DFT results

- TiSi2O6 in C2: PET-OMAD-S (machine-learned potential) Voigt–Reuss–Hill shear modulus 20.42 GPa, Hill Young's modulus EH 42.76 GPa, Γ-point frequency of the computational cell's topmost phonon branch 1087 cm⁻¹, Poisson's ratio (Voigt–Reuss–Hill average) 0.047, polycrystalline longitudinal elastic wave velocity vl 4.161 km s⁻¹, isotropic aggregate VS 2.869 km s⁻¹
- Zr2TaSi3C6 in P3m1: PET-MAD-S 1.6 (machine-learned potential) Voigt–Reuss–Hill shear modulus 45.99 GPa, Hill Young's modulus EH 127.1 GPa, single-crystal elastic constant C11 324.6 GPa, single-crystal elastic constant C12 94.93 GPa, single-crystal elastic constant C13 100.4 GPa, single-crystal elastic constant C33 378.8 GPa
- GaInTe5 in I-4: PET-OMAD-S (machine-learned potential) Voigt–Reuss–Hill shear modulus 18.17 GPa, Hill Young's modulus EH 43.41 GPa, Γ-point frequency of the computational cell's topmost phonon branch 204.4 cm⁻¹, energy relative to the composition-weighted average of Ga2Te5 and In2Te5 in their I4/m forms 4.860 meV per atom, Poisson's ratio (Voigt–Reuss–Hill average) 0.194, polycrystalline longitudinal elastic wave velocity vl 2.785 km s⁻¹
- HfTeH2 in R3m: PBEsol Voigt–Reuss–Hill shear modulus 64.07 GPa, Hill Young's modulus EH 158.1 GPa, single-crystal elastic constant C11 211.5 GPa, single-crystal elastic constant C12 51.94 GPa, single-crystal elastic constant C13 36.48 GPa
- HfZrTi2N4 in Pmm2: SevenNet-l3i5 (machine-learned potential) Voigt–Reuss–Hill shear modulus 131.8 GPa, Hill Young's modulus EH 341.2 GPa, Poisson's ratio (Voigt–Reuss–Hill average) 0.294, polycrystalline longitudinal elastic wave velocity vl 7.446 km s⁻¹, isotropic aggregate VS 4.022 km s⁻¹, elastic-constant Debye temperature TD 605.9 K
- Ba2SbZnN in P4/mmm: PBEsol Voigt–Reuss–Hill shear modulus 26.54 GPa, Hill Young's modulus EH 66.58 GPa, single-crystal elastic constant C11 91.96 GPa, single-crystal elastic constant C12 12.80 GPa, single-crystal elastic constant C13 24.04 GPa, single-crystal elastic constant C33 103.0 GPa
- NbTaBaF6 in P312: PBEsol Voigt–Reuss–Hill shear modulus 40.41 GPa, Hill Young's modulus EH 106.2 GPa, Γ-point frequency of the computational cell's topmost phonon branch 504.1 cm⁻¹, energy relative to the composition-weighted average of BaTa2F6 and BaNb2F6 in their P-31m forms -2.173 meV per atom, Poisson's ratio (Voigt–Reuss–Hill average) 0.315, polycrystalline longitudinal elastic wave velocity vl 4.775 km s⁻¹
- CaNiMnGe2 in I-4m2: PET-OMat-S (machine-learned potential) Voigt–Reuss–Hill shear modulus 40.97 GPa, Hill Young's modulus EH 102.2 GPa, single-crystal elastic constant C11 119.0 GPa, single-crystal elastic constant C12 28.96 GPa, single-crystal elastic constant C13 49.53 GPa, single-crystal elastic constant C33 114.7 GPa
- In3CuAs2Se2 in P-4m2: r2SCAN Voigt–Reuss–Hill shear modulus 25.21 GPa, Hill Young's modulus EH 65.99 GPa, single-crystal elastic constant C11 100.0 GPa, single-crystal elastic constant C12 28.23 GPa, single-crystal elastic constant C13 46.66 GPa, single-crystal elastic constant C33 75.26 GPa
- Pt3Ti3Ge2Si in P3m1: PET-OMat-S (machine-learned potential) Voigt–Reuss–Hill shear modulus 59.51 GPa, Hill Young's modulus EH 158.7 GPa, single-crystal elastic constant C11 251.2 GPa, single-crystal elastic constant C12 120.1 GPa, single-crystal elastic constant C13 105.9 GPa, single-crystal elastic constant C33 264.5 GPa
- V3HfCN3 in I4mm: MACE-MPA-0 (machine-learned potential) Voigt–Reuss–Hill shear modulus 116.7 GPa, Hill Young's modulus EH 303.4 GPa, single-crystal elastic constant C11 535.2 GPa, single-crystal elastic constant C12 144.4 GPa, single-crystal elastic constant C13 127.8 GPa, single-crystal elastic constant C33 420.6 GPa
- Cd2AsAt in I-42d: PET-MAD-S 1.6+D3(BJ) (machine-learned potential) Voigt–Reuss–Hill shear modulus 7.40 GPa, Hill Young's modulus EH 20.63 GPa, single-crystal elastic constant C11 36.27 GPa, single-crystal elastic constant C12 29.51 GPa, single-crystal elastic constant C13 29.94 GPa, single-crystal elastic constant C33 45.39 GPa
- AlScF6 in Fm-3m: PET-MAD-S 1.6 (machine-learned potential) Voigt–Reuss–Hill shear modulus 55.01 GPa, Hill Young's modulus EH 141.3 GPa, single-crystal elastic constant C11 279.2 GPa, single-crystal elastic constant C12 24.38 GPa, single-crystal elastic constant C44 28.84 GPa, Poisson's ratio (Voigt–Reuss–Hill average) 0.284
- Zn4STe3 in I-42m: Stillinger-Weber (force field) Voigt–Reuss–Hill shear modulus 28.84 GPa, Hill Young's modulus EH 76.90 GPa, single-crystal elastic constant C11 106.0 GPa, single-crystal elastic constant C12 61.43 GPa, single-crystal elastic constant C13 62.62 GPa, single-crystal elastic constant C33 106.3 GPa
- TiZr2Mg in P4/mmm: EAM (force field) Voigt–Reuss–Hill shear modulus 32.83 GPa, Hill Young's modulus EH 88.93 GPa, single-crystal elastic constant C11 167.6 GPa, single-crystal elastic constant C12 54.19 GPa, single-crystal elastic constant C13 87.32 GPa, single-crystal elastic constant C33 124.6 GPa
- ordered ZnS0.4Se0.2Te0.4 in R3m: Stillinger-Weber (force field) Voigt–Reuss–Hill shear modulus 35.41 GPa, Hill Young's modulus EH 94.56 GPa, single-crystal elastic constant C11 169.3 GPa, single-crystal elastic constant C12 84.71 GPa, single-crystal elastic constant C13 61.53 GPa, single-crystal elastic constant C33 124.0 GPa